HfO2 in Pca21, C on O's site next to interstitial H, charge +3, at a 3-fold site of O, C1 symmetry, local vibrational mode: the highest of 5, mainly a stretch of C-H; r2SCAN meta-GGA; harmonic vibrational wavenumber: 3018 cm^-1; ω_harm (defect H → D): 2208 cm^-1; harmonic wavenumber ν̃ with the defect's carbon-12 atom replaced by carbon-13: 3011 cm^-1
α-cristobalite SiO2(101) surface with 4.9 single silanol groups per nm², band of the O-H stretch of hydrogen-bonded OH bonded to Si (2 modes per cell) at the reacting site before the step Hf-O-H* + TiCl4 → Hf-O-TiCl3* + HCl (earlier: HfCl4 binds at O-H and loses Cl as HCl, then H2O replaces the grafted group's Cl with OH, releasing HCl (three times)), 1.6 nm² per periodic cell; DFT (PBEsol) (remark: such values missed their lab check in r2SCAN+rVV10); harmonic band position averaged over modes with intensities as weights: 3069 cm^-1
β-Si3N4(0001) functionalized with NH2 at 6.0/nm² and NH at 6.0/nm², band of the Si-N stretch of NH2 bonded to Si (mixed with the motion of the slab's own bonds; the higher in wavenumber of 2 such; 2 modes per cell) at the reacting site before the step N-H* + N-Hf(NH2)3* → (N)2Hf(NH2)2* + NH3 (earlier: HfCl4 binds at N-H and loses Cl as HCl, then NH3 replaces the grafted group's Cl with NH2, releasing HCl (three times)), 1.5 nm² per periodic cell; DFT (PBEsol) (remark: such values missed their lab check in r2SCAN+rVV10; less sure, as it couples to atoms that were held); harmonic band position averaged over modes with intensities as weights: 835 cm^-1
GaN(10-10), with one NH2 on each top Ga and one H on each top N, band of the antisymmetric N-H stretch of weakly hydrogen-bonded NH2 bonded to Ga (2 modes per cell) at the reacting site before the step N-H* + SiMe3(NMe2) → N-SiMe3* + HNMe2, 1.0 nm² cell; DFT (PBEsol); harmonic band position averaged over modes with intensities as weights: 3434 cm^-1
bare Rh(111), band of the symmetric N-H stretch of NH2 bonded to N and Rh (one mode per cell) at the reacting site after the step N2H4 → NHNH2* + H* (N2H4 dissociates at a bond to H), 1.0 nm² cell; rev-vdW-DF2 (remark: such values missed their lab check in r2SCAN+rVV10; the product may have lower forms); ω_harm: 3246 cm^-1
Ru(0001), with a quarter layer of O in hcp hollows (2×2), band of the bend of CH bonded to two C and Ru (mixed with the skeletal bend at CH bonded to two C and Ru; the 4th highest in wavenumber of 5 such; 11 modes per cell) at the reacting site after the step RuCp2 → C10H9Ru* + H* (RuCp2 dissociates at a C-H bond of a ring), 1.0 nm² cell; rev-vdW-DF2 (remark: such values missed their lab check in r2SCAN+rVV10; the product may have lower forms); harmonic band position averaged over modes with intensities as weights: 807 cm^-1
hexagonal La2O3 in P-3m1, Hf replacing La next to Al replacing La, charge +1, C1 but nearly Cs symmetry, local vibrational mode: the highest of 5, mainly a stretch of O-Al; RPBE at r2SCAN's lattice (remark: its lab check passed, but had no case like this); harmonic vibrational wavenumber: 677 cm^-1
amorphous InGaZnO4 with a surface OH density of 6.9 nm⁻², band of the Zn-O stretch of O bonded to Ga and Zn (mixed with the Ga-O stretch of O bonded to Ga and Zn; one mode per cell) at the reacting site after the step O-H* + O-ZnEt* → (O)2Zn* + C2H6 (earlier: ZnEt2 binds at O-H and loses Et as C2H6), 1.2 nm² per periodic cell; r2SCAN+rVV10 (remark: such values missed their lab check in r2SCAN+rVV10; one small patch, and a learned potential made the glass; the product may have lower forms); ω_harm: 654 cm^-1; harmonic frequency with H replaced by D: 654 cm^-1
hydroxylated (111) surface of bixbyite In2O3 with a bridging OH density of 3.4 nm⁻², band of the symmetric In-O stretch of OH bonded to three In (mixed with the In-O stretch of OH bonded to Hf and In; one mode per cell) at the reacting site after the step O-H* + HfCl4 → O-HfCl3* + HCl, 1.8 nm² per periodic cell; DFT (PBEsol) (remark: such values missed their lab check in r2SCAN+rVV10; the product may have lower forms; less sure, as it couples to atoms that were held); ω_harm: 395 cm^-1
tetragonal rutile SnO2, H interstitial defect next to Zn replacing Sn, charge -1, C1 symmetry, local vibrational mode: the highest of 2, mainly a stretch of O-H; r2SCAN meta-GGA (remark: rough, as the stretch pulls hard on its neighbours); harmonic vibrational wavenumber: 3410 cm^-1; ω_harm (defect H → D): 2483 cm^-1; ω_harm (¹⁶O→¹⁸O, one O at 0.98 Å from defect H): 3399 cm^-1
uncovered (0001) face of cobalt, band of the antisymmetric Mo-Cl stretch of Cl bonded to Co and Mo (one mode per cell) at the reacting site after the step MoOCl4 → MoOCl3* + Cl*, 0.8 nm² per periodic cell; DFT (PBEsol) (remark: such values missed their lab check in r2SCAN+rVV10; the product may have lower forms); ω_harm: 337 cm^-1
uncovered (110) face of tungsten, band of the Mo-C stretch of C bonded to Mo and O (mixed with the skeletal bend at C bonded to Mo and O; 2 modes per cell) at the reacting site after the step Mo(CO)6 → Mo(CO)5* + CO*, 1.1 nm² per periodic cell; rev-vdW-DF2 (remark: such values missed their lab check in r2SCAN+rVV10; the product may have lower forms); harmonic band position averaged over modes with intensities as weights: 414 cm^-1
OH/H-terminated GaAs(110) (one OH on each surface Ga, one H on each surface As), band of the antisymmetric Si-C stretch of CH3 bonded to Si (mixed with the rock of CH3 bonded to Si; 2 modes per cell) at the reacting site after the step O-H* + SiMe3(NMe2) → O-SiMe3* + HNMe2, 1.4 nm² per periodic cell; r2SCAN+rVV10 (remark: the product may have lower forms); harmonic band position averaged over modes with intensities as weights: 680 cm^-1; harmonic frequency with H replaced by D: 554 cm^-1
uncovered (110) face of molybdenum, band of the skeletal bend at Si bonded to three F and Mo (mixed with the Mo-F stretch of F bonded to Mo and Si; the higher in wavenumber of 2 such; one mode per cell) at the reacting site before the step F* + SiF3* → SiF4 (earlier: SiF4 dissociates at its bond to F), 1.1 nm² per periodic cell; rev-vdW-DF2 (remark: such values missed their lab check in r2SCAN+rVV10); ω_harm: 415 cm^-1
GaP, vacant Ga site next to Si replacing Ga, charge -2, Cs symmetry, local vibrational mode: the highest of 4, mainly a stretch of P-Si; RPBE at r2SCAN's lattice; harmonic vibrational frequency (64-site supercell, single k-point): 480 cm^-1
ZnO, vacant O site next to S replacing O, charge 0, Cs symmetry, local vibrational mode: the highest of 3, in a phonon gap; PBEsol at r2SCAN's lattice (remark: its lab check passed, but had no case like this); harmonic vibrational wavenumber: 348 cm^-1
CuAu-I ordered InGaAs2, H interstitial defect next to Si replacing In, In and Ga in alternate (001) planes (the real alloy is mostly random), charge 0, Cs symmetry, local vibrational mode: the 2nd highest of 5, a bend or wag of H across its bond to Si; r2SCAN meta-GGA; harmonic vibrational wavenumber: 892 cm^-1; harmonic vibrational frequency (64-site supercell, single k-point): 910 cm^-1; ω_harm (defect H → D): 634 cm^-1
α-quartz GeO2 in P3121, Y replacing Ge next to P replacing Ge, charge 0, C1 symmetry, local vibrational mode: the 2nd highest of 9, mainly a stretch of O-P; HSE06 at r2SCAN's lattice (remark: its lab check passed, but had no case like this); harmonic vibrational wavenumber: 1106 cm^-1
bare Ir(111), band of the rock of CH3 bonded to N (the 3rd highest in wavenumber of 3 such; one mode per cell) at the reacting site after the step SiMe3* → SiMe2* + Me* (earlier: SiMe3(NMe2) dissociates at its bond to NMe2), 1.0 nm² cell; DFT (PBEsol) (remark: such values missed their lab check in r2SCAN+rVV10; the product may have lower forms); ω_harm: 1024 cm^-1
clean Si(001)-2×1, band of the bend of SiH bonded to three Si (2 modes per cell) at the reacting site after the step Ge2H6(g) → Ge2H5* + H* (at neighbouring atoms of two dimers in one row (bare Si and bare Ge)), 2.4 nm² cell; r2SCAN+rVV10 (remark: the product may have lower forms); harmonic band position averaged over modes with intensities as weights: 629 cm^-1; harmonic frequency with H replaced by D: 461 cm^-1
zinc-blende InP in F-43m, O on P's site next to a vacancy of In, charge -2, C3v symmetry, local vibrational mode: the 2nd highest of 2, in a phonon gap; RPBE at r2SCAN's lattice (remark: its lab check passed, but had no case like this; the cell may be too small); harmonic vibrational frequency (64-site supercell, single k-point): 219 cm^-1
Ge, substitutional P atom next to a substitutional B atom, at the measured lattice, charge 0, C3v symmetry, local vibrational mode: the 2nd highest of 4, mainly a stretch of P-B; HSE06 hybrid DFT; harmonic vibrational frequency (64-site supercell, single k-point): 509 cm^-1
4H-SiC in P63mc, Si antisite on the C site next to Mg replacing Si, 4H polytype, charge +3, Cs symmetry, local vibrational mode: the 3rd highest of 4, mostly of atoms other than the defect's Si, in a phonon gap; HSE06 at r2SCAN's lattice (remark: its lab check passed, but had no case like this); harmonic vibrational wavenumber: 674 cm^-1
beta-Ga2O3 in C2/m, Si on Ga's site next to interstitial O, charge +1, at a 4-fold site of Ga and a 3-fold site of O, Cs symmetry, local vibrational mode: the 2nd highest of 5; PBEsol at r2SCAN's lattice (remark: its lab check passed, but had no case like this); harmonic vibrational wavenumber: 921 cm^-1
hydroxylated α-Al2O3(0001) surface with 15.3 bridging OH groups per nm², band of the bend of OH bonded to two Al and Ru (mixed with the bend of OH bonded to two Al; the highest in wavenumber of 3 such; one mode per cell) at the reacting site after the step O-H* + RuCp2 → O-Ru(C5H5)* + CpH, 1.4 nm² per periodic cell; DFT (PBEsol) (remark: such values missed their lab check in r2SCAN+rVV10; the product may have lower forms); ω_harm: 1091 cm^-1
clean Si0.5Ge0.5(001)-2×1, band of the wag of BH2 bonded to Si (one mode per cell) at the reacting site after the step BH3(g) → BH2* + H* (at the two atoms of one dimer (bare Si and bare Si)), 2.5 nm² per periodic cell; r2SCAN+rVV10 (remark: the product may have lower forms); ω_harm: 856 cm^-1; harmonic frequency with H replaced by D: 663 cm^-1
tungstenite (WS2) in P63/mmc, H interstitial defect next to Mo replacing W, 2H polytype, at the measured lattice, charge 0, Cs symmetry, local vibrational mode: the 2nd highest of 4, a bend or wag of H across its bond to S; RPBE; harmonic vibrational wavenumber: 629 cm^-1
cubic Y2O3 in Ia-3, Zr replacing Y next to Al replacing Y, charge +2, C1 symmetry, local vibrational mode: the only one found about its light atoms, mainly a stretch of O-Al; r2SCAN meta-GGA (remark: its lab check passed, but had no case like this; may lie within the host's longitudinal optical band); harmonic vibrational wavenumber: 626 cm^-1